Simulation summary

With rev-vdW-DF2, we obtain for the elementary step SiCl4* + * → SiCl3* + Cl* on Rh(111) (remark: this method missed its lab check; the saddle is mainly another motion than the bond's breaking) an activation barrier from the adsorbed reactant of 0.29 eV and an energy of the transition state relative to the gas-phase reactant of -0.26 eV.

Calculations on the reaction O-AlCl2* + H2O → O-AlCl(OH)* + HCl (co-reactant's ligand exchange; following O-H* + AlCl3 → O-AlCl2* + HCl; the grafted Al is bonded to one O and one OH of the surface) on α-cristobalite SiO2(101) with 4.9 single Si-OH groups per nm² (1.63 nm² cell) with RPBE//r2SCAN+rVV10 (remark: r2SCAN+rVV10 missed its lab check on barriers; a higher saddle may lie on the way) yield an activation barrier (from the adsorbed state) of 1.26 eV, a transition-state energy (relative to the separated reactants) of 0.66 eV, a reverse barrier (from the adsorbed products) of 0.60 eV and an overall barrier (largest rise from any state to a later one, desorption included) of 1.26 eV.

Calculations on a t-HfO2 (001) slab in vacuum (P42/nmc, 6 cation layers) (indexed on a 3.6 × 3.6 × 5.2 Å cell, with 4 H2O taken up on each face per 25 Å² cell) with r2SCAN+rVV10 (remark: not checked against measurements) yield an energy of the crystal that it was cut from relative to the bulk monoclinic (P21/c) phase of 127.8 meV per cation.

With rev-vdW-DF2 on r2SCAN+rVV10 geometries, we obtain for one triplet O2 molecule in amorphous HfSiO4 (remark: not checked against measurements; a learned potential made the glass; the search can miss sites where the gas takes an electron or reacts) a solution energy at the lowest site (from the free gas, negative if bound, median over 5 cells) of -0.26 eV.